[PET-OMAD-S (machine-learned potential)] tetragonal CsScO₂ in P4/nmm, #129: elastic constant C44 = 23.01 GPa, Poisson's ratio (Hill average) = 0.250, longitudinal speed of sound in a polycrystal = 3.849 km/s, transverse speed of sound in a polycrystal = 2.221 km/s, elastic Debye temperature = 275.6 K